{"compound": "RbAg2PSeS3", "space_group": "Cm, monoclinic", "method": "DFT-r2SCAN", "electrons per atom (filled shells, Rb 4p)": 6.0, "band centre from the valence band top (filled shells, Rb 4p) [eV]": -10.74, "electrons per atom (filled shells, Ag 4d)": 9.9, "band centre from the valence band top (filled shells, Ag 4d) [eV]": -3.54, "electrons per atom (filled shells, P 3p)": 2.8, "electrons per atom (filled shells, Se 4p)": 4.7}